{"formula": "sulfur replacing one tantalum atom 3.3 Å below the nitrogen-terminated (10-11) face of ε-phase TaN", "xc": "r2SCAN+rVV10 on rescaled rev-vdW-DF2 geometries", "remark": "the same calculation in rev-vdW-DF2 missed its lab check on pure metals", "substitution energy (S taken from gaseous H2S minus H2, Ta returned to solid Ta) [eV]": 5.55}
{"formula": "Y substituting for W in amorphous W2C", "case": "mean value over the sites sampled", "xc": "PBEsol on r2SCAN geometries", "remark": "not checked against measurements; a learned potential made the glass", "substitution energy (against bulk Y and bulk W) [eV]": -0.05}
{"formula": "Re substituting for Ru in amorphous Ru46W28N26", "case": "mean value over the sites sampled", "xc": "RPBE on r2SCAN geometries", "remark": "not checked against measurements; a learned potential made the glass; only 2 sites gave a value", "substitution energy (against bulk Re and bulk Ru) [eV]": -0.19}
{"formula": "Pt_N in the outermost plane of the TiN(100) surface", "case": "Pt displaced from the lattice site after relaxation", "xc": "rev-vdW-DF2", "remark": "this method missed its lab check on pure metals", "substitution energy (Pt taken from solid Pt, N returned to gaseous NH3 minus 3/2 H2) [eV]": 1.57, "segregation energy (from the like site 4.3 Å deep, negative if this site is favored) [eV]": -4.92}
{"formula": "TiSi(210) slab with one Br atom substituted at the Si site 0.7 Å below its Si/Ti-terminated surface", "case": "b shortest, a longest axis, Br relaxes away from the substitutional position", "xc": "rev-vdW-DF2", "remark": "this method missed its lab check on pure metals", "substitution energy (Br taken from gaseous HBr minus ½ H2, Si returned to solid Si) [eV]": 0.07, "segregation energy (from the like site 5.0 Å deep, negative if this site is favored) [eV]": -2.79}
{"formula": "Sc substituting for one Si atom in the top layer of the Co/Si-terminated CoSi2(110) surface", "xc": "rev-vdW-DF2", "remark": "this method missed its lab check on pure metals", "substitution energy (Sc taken from solid Sc, Si returned to solid Si) [eV]": -0.66, "segregation energy (from the like site 3.8 Å deep, negative if this site is favored) [eV]": -0.84}
{"formula": "single Zn-for-Si substitution in the surface plane of Ti5Si3(0001) with mixed Si/Ti termination", "xc": "rev-vdW-DF2", "remark": "this method missed its lab check on pure metals", "substitution energy (Zn taken from solid Zn, Si returned to solid Si) [eV]": 1.50, "segregation energy (from the like site 5.1 Å deep, negative if this site is favored) [eV]": -0.30}
{"formula": "Sn on Ni's site in amorphous Ni50Ta50", "case": "mean over sites", "xc": "PBEsol on r2SCAN geometries", "remark": "not checked against measurements; a learned potential made the glass; only 2 sites gave a value", "substitution energy (against bulk Sn and bulk Ni) [eV]": 1.07}
{"formula": "Si-terminated C49-TiSi2(021) surface with one Si atom of its top plane replaced by Ru", "case": "setting a < c < b, Ru not retained on the lattice site", "xc": "rev-vdW-DF2", "remark": "this method missed its lab check on pure metals; the real surface would probably be partly covered by its own adatoms", "substitution energy (Ru taken from solid Ru, Si returned to solid Si) [eV]": 1.26, "segregation energy (from the like site 5.4 Å deep, negative if this site is favored) [eV]": 0.00}
{"formula": "single Rh-for-Al substitution in the surface plane of Al3Sc(111) with mixed Al/Sc termination", "case": "Rh displaced from the lattice site after relaxation", "xc": "r2SCAN+rVV10 on rescaled rev-vdW-DF2 geometries", "remark": "the same calculation in rev-vdW-DF2 missed its lab check on pure metals", "substitution energy (Rh taken from solid Rh, Al returned to solid Al) [eV]": -0.70, "segregation energy (from the like site 4.9 Å deep, negative if this site is favored) [eV]": 0.23}
{"formula": "Nb_Mo defect 4.6 Å beneath the Si-terminated hexagonal MoSi2(10-11) surface", "xc": "RPBE on rescaled rev-vdW-DF2 geometries", "remark": "the same calculation in rev-vdW-DF2 missed its lab check on pure metals", "substitution energy (Nb taken from solid Nb, Mo returned to solid Mo) [eV]": -0.15}
{"formula": "H in place of one Ru atom in the top plane of the Al/Ru-terminated RuAl(110) surface", "case": "H sits at the side of the vacancy, whose formation is included", "xc": "r2SCAN+rVV10 on rescaled rev-vdW-DF2 geometries", "remark": "the same calculation in rev-vdW-DF2 missed its lab check on pure metals; the slab may have a lower magnetic state", "substitution energy (H taken from gaseous ½ H2, Ru returned to solid Ru) [eV]": -0.18, "segregation energy (from the like site 4.2 Å deep, negative if this site is favored) [eV]": -1.89}
{"formula": "Zn substituting for Zr in amorphous Ni50Zr50", "case": "mean value over the sites sampled", "xc": "PBEsol on r2SCAN geometries", "remark": "not checked against measurements; a learned potential made the glass; only 2 sites gave a value", "substitution energy (against bulk Zn and bulk Zr) [eV]": 0.02}
{"formula": "stepped Mo(321) with one Mo atom at a depth of 2.3 Å replaced by Nb", "xc": "RPBE on rescaled rev-vdW-DF2 geometries", "remark": "the same calculation in rev-vdW-DF2 missed its lab check on pure metals", "substitution energy (Nb taken from solid Nb, Mo returned to solid Mo) [eV]": -0.37, "segregation energy (from the like site 4.0 Å deep, negative if this site is favored) [eV]": -0.01}
{"formula": "Be substituting for Ni in amorphous Ni60Nb40", "case": "mean value over the sites sampled", "xc": "RPBE on r2SCAN geometries", "remark": "not checked against measurements; a learned potential made the glass; only 2 sites gave a value", "substitution energy (against bulk Be and bulk Ni) [eV]": 0.03}
{"formula": "NiAl(110) slab with one Zr atom substituted at the Al site 2.1 Å below its Al/Ni-terminated surface", "xc": "rev-vdW-DF2", "remark": "this method missed its lab check on pure metals", "substitution energy (Zr taken from solid Zr, Al returned to solid Al) [eV]": 0.73, "segregation energy (from the like site 4.2 Å deep, negative if this site is favored) [eV]": -0.27}
{"formula": "Pd in place of one Al atom in the top plane of the Al-terminated Al3Ta(110) surface", "xc": "RPBE on rescaled rev-vdW-DF2 geometries", "remark": "the same calculation in rev-vdW-DF2 missed its lab check on pure metals", "substitution energy (Pd taken from solid Pd, Al returned to solid Al) [eV]": -0.44, "segregation energy (from the like site 5.3 Å deep, negative if this site is favored) [eV]": -0.15}
{"formula": "P in place of one Si atom 2.1 Å below the Sc-terminated ScSi(010) surface", "case": "axes c < a < b", "xc": "rev-vdW-DF2", "remark": "this method missed its lab check on pure metals; run without spin, though it may be magnetic", "substitution energy (P taken from gaseous PH3 minus 3/2 H2, Si returned to solid Si) [eV]": -0.96}
{"formula": "H in place of one Nb atom in the top plane of the Nb(110) surface", "case": "H sits at the side of the vacancy, whose formation is included", "xc": "rev-vdW-DF2", "remark": "this method missed its lab check on pure metals; metastable, as the impurity lies lower away from the site", "substitution energy (H taken from gaseous ½ H2, Nb returned to solid Nb) [eV]": 0.62, "segregation energy (from the like site 4.6 Å deep, negative if this site is favored) [eV]": -1.43}